* YZrAl6 (space group P-6m2): r²SCAN (remark: doubtful) intrinsic resistivity at 300 K 55.6 uOhm cm
* ordered Sn0.25Ge0.125Si0.625 (space group P3m1), +0.8% (0001) biaxial strain: GFN1-xTB (tight binding) volume 25.0 A^3/atom
* InAl2As2P (space group P3m1): SevenNet-0 (machine-learned potential) (remark: without LO-TO splitting) highest Γ-point phonon frequency 338 cm-1
* rutile GeO2 (space group P42/mnm), +2.4% uniaxial strain along [110]: PBEsol on HSE06 bands+SOC electron mobility averaged over all directions at room temperature 372.7 cm2/V·s, electron mobility μe in the loading direction at room temperature 325.4 cm2/V·s, mean transverse electron mobility (⊥ to the loading axis, 300 K) 396.3 cm2/V·s
* Al3B2NP4 (space group R3m): PET-MAD-S 1.6 (machine-learned potential) (remark: without LO-TO splitting) highest Γ-point phonon frequency 728 cm-1
* ZrGe2O6 (space group P-31m): SevenNet-l3i5 (machine-learned potential) E_form -2.18 eV atom⁻¹
* AlNi2Pd (space group P4/mmm), external pressure of 2.5 GPa: r²SCAN calculated band gap 0.00 eV
* PdK2H6 (space group Fm-3m): HSE06 calculated minimum direct energy gap 4.534 eV